DFT results

Compound & Symmetry & Functional & Result \\
\hline
Ag2 Mg1 Se4 Ti1 & I-4 & PBEsol & directionally averaged hole effective mass (harmonic mean) 0.892 m_e; modulus of rigidity (Hill average) 9.76 GPa; Young's modulus (Voigt–Reuss–Hill average) 27.65 GPa; C11 66.52 GPa; C12 50.23 GPa \\
CdZn3Te3Se & Pmm2 & PBEsol & directionally averaged hole effective mass (harmonic mean) 0.466 m_e; modulus of rigidity (Hill average) 21.57 GPa; Young's modulus (Voigt–Reuss–Hill average) 56.58 GPa; maximum phonon frequency at Γ (simulation cell) 197.0 1/cm; mixing enthalpy with respect to Pmm2 CdZn3Se4 and Pmm2 CdZn3Te4 17.36 meV/atom; ν_VRH 0.311 \\